Calculated properties

We ran ωB97M-V//ωB97X-D3(BJ) on the gas-phase silylation Ni(CH2CHCH2)Cp + Si2H6 → Ni(SiH3)Cp + SiH3CH2CHCH2 (remark: not checked against measurements) and found that its reaction Gibbs free energy (T = 300 °C, p = 1 bar) is 26.4 kJ mol⁻¹ and its reaction Gibbs free energy (T = 400 °C, p = 1 bar) is 21.4 kJ mol⁻¹.